monoclinic La8Sb3As2S3 (C2/m, No. 12) was studied in PET-OMat-S (machine-learned potential), where its volume equals 30.2 A^3/atom.